Calculated properties

| Formula | Symmetry | Case | Theory | Remark | Result |
|---|---|---|---|---|---|
| amorphous mixed oxide of indium, gallium and zinc in the atomic proportions 3:1:2 | - | O atom (bonded to 3 In and 1 Zn at 2.10 to 2.38 Å), pristine structure from quench run 4 | r2SCAN with semicore states | such values missed their lab check; a learned potential made the glass | quadrupole coupling C_Q of ¹⁷O 3.43 MHz |
| gas-phase dissociative ionization e⁻ + GaMe2(NMe2) → GaMe(NMe2)⁺ + CH3 + 2 e⁻ | - | - | CCSD(T)//ωB97X-D3(BJ) | not checked against measurements | thermochemical threshold energy at 0 K 9.44 eV |
| solid C13H36Si4 (SMILES C[Si](C)(C)C([Si](C)(C)C)([Si](C)(C)C)[Si](C)(C)C) | - | molecular crystal, space group P213, 4 formula units per primitive cell | rev-vdW-DF2 | this method missed its lab check on differences between like compounds; melting and decomposition are ignored; this functional's sublimation energies depend on the pseudopotentials | log10 of the vapor pressure in Pa (25 °C) -2.7; log10 of the vapor pressure in Pa (75 °C) -0.1; log10 of the vapor pressure in Pa (125 °C) 1.8; log10 of the vapor pressure in Pa (175 °C) 3.3; sublimation temperature at a vapor pressure of 1 Torr 408 K |
| otherwise clean Si(001)-2×1 | - | band of the bend of GeH bonded to three Si (2 modes per cell) at the reacting site before the step Cl* + H* → HCl(g) (at neighbouring atoms of two dimers in one row (Si-Cl and Ge-H)), 2.4 nm² cell | rev-vdW-DF2 | not checked against measurements | infrared intensity (per cell, field normal to the surface) 0.1 km/mol |
| gas-phase reaction MoF3(OH)2 → MoF3(OH) + OH | - | - | ωB97M(2)//PBE0-D3(BJ) | not checked against measurements | bond dissociation enthalpy at 298 K 348.1 kJ/mol |
| Mo (molybdenum) | #229 | solute element Ag at the (110)-oriented free surface, (5 4 -1) vicinal without reconstruction, 11.5 Å wide terraces separated by steps running along [1-11], Ag–Ag spacing 8.1 Å parallel to the steps | RPBE on rescaled PBEsol geometries | not checked against measurements; a single point with large forces left, so relaxing it would change the energy | binding energy to the step (from its best terrace site to its best step site, positive if it gathers at steps) 0.30 eV; change in the step energy per length (on moving the Ag from the terrace to the step) -36 meV/Å; log10 of the ratio of its best step site's occupancy to its best terrace site's (dilute Boltzmann estimate at 25 °C) 5.1; log10 of the ratio of its best step site's occupancy to its best terrace site's (dilute Boltzmann estimate at 200 °C) 3.2; log10 of the ratio of its best step site's occupancy to its best terrace site's (dilute Boltzmann estimate at 400 °C) 2.3 |
| amorphous In-Ga-Zn oxide (In:Ga:Zn = 5:1:3) | - | O atom (bonded to 1 In, 1 Ga and 1 Zn; to 2 In, 1 Ga and 1 Zn without the defect; 3.39 Å from the defect) at an O vacancy (charge +2; the missing O was bonded to 1 Ga and 2 Zn; nearest metals Zn at 2.4 Å, Ga at 2.5 Å, Zn at 2.7 Å, Zn at 3.0 Å and Zn at 3.4 Å) | r²SCAN | not checked against measurements; a learned potential made the glass; includes a lasting rearrangement of the glass; without the cell's charged background, about 0.2 eV higher per unit of positive charge; with the core hole its sign may differ | initial-state O 1s binding-energy shift (relative to its element's mean in the defect-free film) -0.12 eV; initial-state O 1s binding-energy shift (relative to the same atom without the defect) -0.08 eV |
| the reaction Al(C2H5)2* + TaCl5* → Al(C2H5)2Cl* + TaCl4* on Al-terminated Al3Ta(110) | - | - | harmonic transition-state theory on r2SCAN+rVV10//rev-vdW-DF2 | the same calculation in rev-vdW-DF2 missed its lab check on barriers; the program warned about an electronic state | log10 of the backward rate constant in s⁻¹ (300 °C, per site at unit coverages) -1.3 |
| interstitial Cl in amorphous Ga-Zn oxide (Ga:Zn = 1:2) | - | charge -1, as a chloride ion, with Cl bonded to Zn at 2.34 Å, Zn at 2.39 Å, Zn at 2.55 Å | r²SCAN | a learned potential made the glass | highest harmonic wavenumber of the defect's atoms, with the host held 254 cm-1; Bader charge of that Cl -0.65 e |
| glassy In2O3 | - | In atom (bonded to 6 O at 2.12 to 2.40 Å), pristine structure from quench run 4 | HSE06 on r2SCAN geometries | such values missed their lab check, which had only other elements; a learned potential made the glass | quadrupole coupling C_Q of ¹¹⁵In 288 MHz |
| gaseous PI2⁻ | - | singlet, anion of: phosphorus diiodide | ωB97X-D3(BJ) | - | zero-point energy 0.046 eV |
| a free-standing (111) film of 3 cation layers cut from polar orthorhombic (Pca21) Hf0.5Zr0.5O2 | - | polar axis c, Hf and Zr in alternate planes, with 1 × (OH⁻ added on the positive face and H⁺ added on the negative face) per 45 Å² cell | r2SCAN+rVV10 | not checked against measurements | surface stress along the cell's 7.14 Å edge (positive if tensile) 5.29 N/m; surface stress perpendicular to the cell's 7.14 Å edge (positive if tensile) 2.95 N/m; magnitude of the shear surface stress along the cell's 7.14 Å edge 0.17 N/m |
| gaseous GeHF3⁺ | - | doublet, cation of: trifluorogermane | ωB97X-D3(BJ) | - | Ge-H distance 2.002 Å; Ge-F distance (center to ligand) 1.662 Å; F-Ge-F angle 119 degrees; smallest F-Ge-H angle 95 degrees; largest F-Ge-H angle 96 degrees |
| the gas-phase oxygen transfer RhCl(CO) + N2O → RhOCl(CO) + N2 | - | - | ωB97M-V//ωB97X-D3(BJ) | - | Eckart tunneling factor at the highest transition state (100 °C) 1.2; Eckart tunneling factor at the highest transition state (200 °C) 1.1; Eckart tunneling factor at the highest transition state (300 °C) 1.1; Eckart tunneling factor at the highest transition state (400 °C) 1.1 |
| O in the asymmetric (10 -9 -1 7)/(5 -11 6 7) boundary of a 22°-misoriented hcp Ru bicrystal | - | lowest-energy solute arrangement identified, 3.37 per nm² | PBEsol + Landauer transport | the same calculation in r2SCAN missed its lab check on pure metals' clean boundaries; a lower structure may exist | specific resistance added to the clean boundary's 0.128 fΩ m²; specific resistance 0.796 fΩ m²; mean electron reflection probability (incident from the (10 -9 -1 7) grain) 55.2 %; mean electron reflection probability (incident from the (5 -11 6 7) grain) 56.2 %; Landauer conductance per area 0.7001 ×10¹⁵ S/m² |
| Al5Mo | R-3c | stoichiometric crystal | r2SCAN + transition-state theory with r2SCAN vibrations | this method missed its lab check on diffusion in compounds; a lower path may exist | Arrhenius activation energy at 300 °C of the net-transport (not tracer) diffusivity of Al (in the basal plane) 1.45 eV; log10 of the net-transport (not tracer) diffusivity of Al in cm²/s at 100 °C (in the basal plane) -21.4; log10 of the net-transport (not tracer) diffusivity of Al in cm²/s at 300 °C (in the basal plane) -14.5; log10 of the net-transport (not tracer) diffusivity of Al in cm²/s at 400 °C (in the basal plane) -12.6; prefactor of the net-transport (not tracer) diffusivity of Al (in the basal plane) 0.02 cm²/s; activation volume of the net-transport (not tracer) diffusivity of Al (in the basal plane) 0.78 atomic volumes |
| reaction H3PO4 + InCl2(NH2)(H2O) → NH3 + P(O)(OH)2(OInCl2(H2O)) in water | - | un-ionized molecules at 1 M in pure water, without explicit solvation | LC-ωPBE-D3(BJ)/SMD//B3LYP-D4 | checked against only a few measurements | Gibbs energy of reaction at 25 °C 5.4 kJ/mol |
| Au (gold) | #225 | isolated [111] nanowire with a diameter of 1.31 nm, made, 55 atoms/cell, 300 K, I ∥ wire axis | PBEsol on rescaled r2SCAN geometries | not checked against measurements | ballistic conductance 12.6 G₀; ballistic conductance per cross-sectional area 0.738 ×10¹⁵ S/m²; ratio to the bulk's ballistic conductance per area 0.862; ratio to the bulk's conductivity (at the same constant relaxation time) 0.493 |
| the gas-phase dissociative ionization e⁻ + InMe2(iBu) → InMe2 + iBu⁺ (rearranged) + 2 e⁻ | - | - | ωB97M-V//ωB97X-D3(BJ) | not checked against measurements | thermochemical threshold energy at 0 K 8.97 eV |
| amorphous mixed oxide of indium, gallium and zinc in the atomic proportions 1:4:1 | - | O atom (neighbours Ga at 1.82 Å (which has 3 O), Ga at 1.99 Å (5 O), In at 2.18 Å (5 O); 5.64 Å from the defect) at an O vacancy holding one H (charge 0; as H on metal; the missing O was bonded to 1 In, 1 Ga and 2 Zn; nearest metals Zn at 1.7 Å, Zn at 1.9 Å, Ga at 2.2 Å, In at 2.4 Å and Ga at 3.5 Å) | LAK on r2SCAN geometries | a learned potential made the glass; this form is never the stable one in HSE06 | net s spin on the atom (in its PAW sphere) 0.006 electrons; net p spin on the atom (in its PAW sphere) 0.086 electrons |
| otherwise H-covered Si(001)-2×1 | - | reaction SiH3Cl(g) → SiH2Cl* + H* (dissociative adsorption; SiH2Cl goes to the Ge atom and H to the Si atom) at the two atoms of one dimer (bare Si and bare Ge), 2.36 nm² cell | transition-state theory on HSE06-D3(BJ)//r2SCAN+rVV10 | r2SCAN+rVV10 missed its lab check on barriers | log10 of the rate constant of crossing the barrier in s⁻¹ (from the adsorbed state, 800 °C) 11.4; log10 of the rate constant of crossing the barrier in s⁻¹ (from the adsorbed state, 1000 °C) 11.5 |
| single gas-phase pair of neutral Li and V atoms | - | classical trajectories on the repulsive branch of the lowest potential curve found, at the stated c.m. energy | scalar-relativistic r2SCAN | not checked against measurements | momentum-transfer cross section (at 100 eV) 1.56 Å²; momentum-transfer cross section (at 300 eV) 0.744 Å²; momentum-transfer cross section (at 1000 eV) 0.295 Å²; momentum-transfer cross section (at 3000 eV) 0.106 Å² |
| O dangling bond (backed by one Si) with added H near the interface of SiO2 on Si(001) (model 2) | - | depth in a-SiO2 = 3.8 Å, relative to interface 2 | r²SCAN | one site in one model; shallow levels aren't counted; a lower structure may be missing | stable charge across the gap of Si 0.00 e |
| clean TaC(100) surface with an adsorbed Co_4 cluster | - | most stable cluster geometry obtained, surface reaction not included | r2SCAN+rVV10 | this method missed its lab check; the reference is hcp Co, though this method puts fcc lower | energy per atom relative to the bulk metal 0.99 eV |